{"compound": "amorphous InGaZnO4 surface at a coverage of 6.9 OH per nm²", "system": "F atom (in F4HOW; bonded to W; accepting an H bond from O; one of 4 alike) of the adsorbed product of the step O-WF5* + H2O → O-WF4(OH)* + HF (earlier: WF6 binds at O-H and loses F as HF), surface coverage 0.86 nm⁻²", "method": "r2SCAN ΔSCF on r2SCAN+rVV10 geometries", "remark": "not checked against measurements; one small patch, and a learned potential made the glass; the surface is metastable, as it has a lower form; the product may have lower forms", "core-level F 1s binding-energy shift (relative to F bonded to W in gaseous WF6) [eV]": -3.51, "initial-state part of the F 1s shift (relative to F bonded to W in gaseous WF6) [eV]": -2.27, "final-state (screening) part of the F 1s shift (relative to F bonded to W in gaseous WF6) [eV]": -1.24}
{"compound": "hydroxylated α-cristobalite SiO2(101) (single silanols, 4.9 OH/nm²)", "system": "C atom (in a molecule with no bond to the surface; bonded to H, C and N; one of 2 alike) of intact adsorbed imidazole, surface coverage 0.61 nm⁻²", "method": "r2SCAN+rVV10", "bond length C-H [Å]": 1.08, "bond length C-C [Å]": 1.37, "bond length C-N [Å]": 1.38, "height above the adsorbate-free surface's top heavy atom [Å]": 1.7}